compound; symmetry; case; theory; remark; result
a-SiBCN (8 at.% H, Si28B24N54C8H10 supercell); -; reaction B-N + NH3 → B-NH2 + H-N of one molecule with one B-N bond, typical-bond average, N = 3; r2SCAN+rVV10; "this method missed its lab check on reaction energies; the glass is a bond-switching model; this glass's gap and easiest reactions may be those of defects; at some sites the attacked bond doesn't fully break"; overall reaction energy from the free gas molecule and guest-free glass to the product (negative if downhill) 0.07 eV
Al3Hf; I4/mmm; Al_{Hf}, D0₂₂ phase; r2SCAN + defect scattering theory; not checked against measurements; "Δρ0,avg/c in the dilute limit 27.0 μΩ cm per at.%; Δρ0,a/c in the dilute limit 24.9 μΩ cm per at.%; c-axis residual resistivity per atomic percent in the dilute limit 31.3 μΩ cm per at.%"
clean (110) facet of W; -; "tetrakis(ethylmethylamido)hafnium adsorbed on a full inhibitor layer of (dimethylamino)trimethylsilane (bound by SiMe3(NMe2) → SiC5H14N* + ½ H2; 2.0 per nm²), less one molecule per cell,, 1.48 nm² periodic slab model"; rev-vdW-DF2//r2SCAN+rVV10; not checked against measurements; E_ads of the molecule (negative = bound) -1.65 eV
gallium mononitride; P6_3mc; wurtzite, equibiaxial tensile strain in the (10-10) plane, out-of-plane stress relaxed; r2SCAN; past the first instability in r2SCAN; "through-thickness strain at 14% equibiaxial strain -6.4 %; through-thickness strain at 16% equibiaxial strain -7.2 %; through-thickness strain at 18% equibiaxial strain -7.7 %; through-thickness strain at 20% equibiaxial strain -8.5 %"
the gas-phase ion-pair formation e⁻ + CuMe2 → CuMe⁺ + CH3⁻ + e⁻; -; -; ωB97M-V//ωB97X-D3(BJ); not checked against measurements; thermochemical threshold at 0 K 9.74 eV
a-InGaZnO4 obtained at a quenching rate of 3 K ps⁻¹; -; "In atom (bonded to 5 O; 3.83 Å from the defect) at an O vacancy holding one H (charge +1; as H on metal; the missing O was bonded to 3 Ga; nearest metals Ga at 1.6 Å, Ga at 2.1 Å, Ga at 2.7 Å, Ga at 2.8 Å and In at 3.3 Å)"; LAK on r2SCAN geometries; "such values missed their lab check, which had only other elements; a learned potential made the glass; includes a lasting rearrangement of the glass"; QCC C_Q for In-115 -293 MHz
the reaction Ir(cod)(Cp)* → Ir(cyclo[CCHCHCHCH])(cod)* + H* on Ir(211); -; cod: 1,5-cyclooctadiene; harmonic transition-state theory on optB88-vdW//rev-vdW-DF2; the same calculation in rev-vdW-DF2 missed its lab check on barriers; "200 °C forward rate constant, log10(k/s⁻¹) 6.4; 300 °C forward rate constant, log10(k/s⁻¹) 7.6; 400 °C forward rate constant, log10(k/s⁻¹) 8.5; log10 of the site-normalized backward rate constant in s⁻¹ at unit coverages, 300 °C -19.8; log10 of the reaction probability per gas-surface collision at 300 °C 0.0"
amorphous SiO2 (4.1 OH per nm²) that has undergone O-H* + MoO2Br2 → O-MoO2Br* + HBr; -; reaction MoO2Br* + H2 → MoHOBr(OH)*, 1.45 nm² supercell, gas pressure 10 Pa; transition-state theory on rev-vdW-DF2//r2SCAN+rVV10; "not checked against measurements; a lower path may exist; one patch of a glass that a learned potential made; the product can fall back, so it assumes a further step that takes 1 s; the slab has a lower form; with estimated vibrations"; "log10 of the site-normalised net rate (s⁻¹) at 150 °C, parallel reactions not considered -14.2; log10 of the site-normalised net rate (s⁻¹) at 250 °C, parallel reactions not considered -13.0; log10 of the site-normalised net rate (s⁻¹) at 350 °C, parallel reactions not considered -12.8; log10 of the site-normalised net rate (s⁻¹) at 450 °C, parallel reactions not considered -12.6"
w-Al0.75Sc0.25N with 6.25% Hf and 2.08% compensating vacancies on the cation sublattice; -; (0001) thin film under +2% biaxial strain, one quasirandom Al32Sc12Hf3N48 supercell; r2SCAN+rVV10; -; "effective coordination number of Al 4.0; average first-shell bond length of Al 1.916 Å; effective coordination number of Sc 4.2; average first-shell bond length of Sc 2.110 Å; effective coordination number of Hf 4.5; average first-shell bond length of Hf 2.099 Å"
O vacancy with added Cl near the amorphous HfO2/amorphous In2O3 interface; -; distance from interface 1 into the amorphous In2O3: 6.5 Å; HSE06; "one site in one model; not checked against measurements"; binding energy of Cl relative to a free Cl atom (positive if bound), charge state +1 before and after binding 3.83 eV
MnP-type PdSi; Pnma; r2SCAN structure, axes b < a < c; HSE06 + Boltzmann transport with a constant relaxation time; the same calculation in r2SCAN missed its lab check on Hall coefficients for a constant mean free path; "weak-field ordinary Hall coefficient at 295 K with the magnetic field along the a axis 0.197 ×10⁻¹⁰ m³/C; ordinary Hall effect (OHE) coefficient in a weak b-axis magnetic field at 295 K (negative for electrons) -3.00 ×10⁻¹⁰ m³/C; ordinary Hall coefficient R0 in the low-field limit (T = 295 K, H ∥ c, negative for electrons) 0.413 ×10⁻¹⁰ m³/C; direction-averaged ordinary low-field Hall coefficient RH at 295 K (negative for electrons) -0.797 ×10⁻¹⁰ m³/C"
Al adatom on Al-terminated D513 Cu2Al3(0001); -; as-cleaved surface cell kept, top atoms shifted to the lowest minimum found; RPBE; "not checked against measurements; this form of the face wouldn't be stable in equilibrium"; effective formation energy E_f,eff at T = 300 °C, referenced to the stoichiometric bulk -0.53 eV
dipolar dissociation (DD) channel e⁻ + ReO2Cl → O⁻ + [ReOCl]⁺ + e⁻ (gas phase); -; -; B2GP-PLYP-D3(BJ)//ωB97X-D3(BJ); not checked against measurements; thermochemical threshold at 0 K 14.70 eV
layered hexagonal AlN alloyed with Mg and Ta (16.7% and 8.33% of the cation sublattice, respectively), flat layers imposed; -; +3% biaxial strain relative to the wurtzite phase's (0001) plane, one Al36Mg8Ta4N48 SQS cell; HSE06 on r2SCAN+rVV10 geometries; not checked against measurements; "valence band maximum relative to that of the wurtzite film, aligned at the anions 0.80 eV; conduction-band edge referenced to that of the wurtzite film, with anion-site alignment -0.83 eV"
gas-phase reaction SiH(NMe2)3 + HF → SiHF(NMe2)2 + HNMe2; -; -; transition-state theory on ωB97M-V//PBE0-D3(BJ); "not checked against measurements; the barrier from the reactants' complex may be much higher"; "log10(k_obs/s⁻¹) under pseudo-first-order conditions, 100 Pa co-reactant, 200 °C 1.8; log10(k_obs/s⁻¹) under pseudo-first-order conditions, 100 Pa co-reactant, 300 °C 1.9; log10(k_obs/s⁻¹) under pseudo-first-order conditions, 100 Pa co-reactant, 400 °C 1.9"
SiN(CH3)2* -> N(CH3)2* + Si* on δ-Ni2Si(100) with Ni termination, in the b < a < c setting; -; -; rev-vdW-DF2; "not checked against measurements; the surface itself rearranges"; ΔE of reaction with adsorbates at infinite separation 0.08 eV
Si DB backed by three Si atoms near the Si(001)/Al2O3 interface; -; 0.5 Å into the Si from interface 2, the lower (001) face of Si against Al2O3, total charge 0, reaction: Si• + HF → Si-F + H; r2SCAN; "one path at one site in one model; the released atom ends up bonded, not free; an end point may not be fully relaxed; more than one step, with one saddle converged; the path dips below its end; the products have a lower arrangement; not checked against measurements"; ETS − EFS 0.48 eV
clean Si(001)-2×1; -; band of the symmetric Si-H stretch of SiH2 bonded to two Ge (one mode per cell) at the reacting site after the step SiH2(g) → SiH2* (at the two atoms of one dimer (bare Ge and bare Ge)), 2.4 nm² cell; r2SCAN+rVV10; the product may have lower forms; "mean length of the bonds involved in the stretch 1.481 Å; Cartesian force constant of the bonded pair projected onto the bond axis 17.2 eV/Å²"
uncovered (0001) face of ruthenium; -; Hf atom (bonded to 3 N and 5 C) of intact adsorbed HfCp(NMe2)3, surface concentration Γ = 0.99 nm⁻²; RPBE ΔSCF on r2SCAN+rVV10 geometries; "not checked against measurements; less sure for a transition metal in a compound"; core-level Hf 4f7/2 binding-energy shift (relative to Hf bonded to 3 N and 5 C in gaseous HfCp(NMe2)3, after adding the adsorbate-free surface's work function) 0.34 eV
wurtzite Al0.75Sc0.25N with 12.5% B on the cation sublattice; -; zero stress, one Al30Sc12B6N48 special quasirandom structure (SQS); r2SCAN+rVV10; -; "crystallographic density 3.354 g/cc; effective polar phonon frequency perpendicular to the c axis 579 1/cm; ω_eff,∥ of the polar phonons (∥ c) 494 1/cm"
aqueous cleavage of the Si-O bond of Si(CH3)-O at a corner of the cage Si4O6, whose other corners bear H (a cluster model of a low-k organosilicate) by HF with H3O⁺; -; 3 more waters included explicitly, 1 mol dm⁻³ etchant with its components already associated, proceeds associatively; LC-ωPBE-D3(BJ)/SMD//B3LYP-D4; "this method missed its lab check; in ωB97M-V/SMD it lies below a neighboring minimum, so is no barrier from that side"; G(TS1) − ΣG(isolated reactants) at 25 °C (Si–F bond formation and 2 H transfers) 69.0 kJ/mol
reaction TaI* + H* → Ta* + HI* on N-terminated ε-TaN(10-11); -; -; rev-vdW-DF2; "this method missed its lab check; no saddle, and the path may rise further"; top of the proposed energy profile, referenced to the individually adsorbed reactants 3.47 eV
CoSi2(111) (bare, Si-Co-Si termination); -; N atom (bonded to 2 C and Si, and to Si of the surface) of intact adsorbed SiH3(NEt2), surface concentration Γ = 0.91 nm⁻²; r2SCAN+rVV10; at best metastable, as a reacted form is lower; "shortest N–C bond length 1.51 Å; largest bond length d(N–C) 1.52 Å; d(N–Si) 1.82 Å; d(N–Si_surf) 2.07 Å; height relative to the topmost heavy atom of the surface before adsorption 2.2 Å"
a-InGaZnO (In:Ga:Zn = 1:3:6); -; "Zn atom (neighbours O at 1.87, 1.92 and 1.95 Å; nearest metal Zn at 2.86 Å; 2.2 Å from the defect) at an O vacancy (charge +1; the missing O was bonded to 1 Ga and 3 Zn; nearest metals Zn at 1.7 Å, Zn at 1.9 Å, Zn at 2.2 Å, Zn at 2.9 Å and Ga at 2.9 Å)"; LAK on r2SCAN geometries; "not checked against measurements; a learned potential made the glass; the isotropic part lacks core polarization; this form is never the stable one in HSE06"; "contact hyperfine coupling to the Zn-67 nucleus 75.0 MHz; ⁶⁷Zn hyperfine tensor eigenvalue closest to zero 64.0 MHz; principal ⁶⁷Zn hyperfine coupling constant of intermediate magnitude 69.0 MHz; principal ⁶⁷Zn HFCC (largest in magnitude) 91.0 MHz"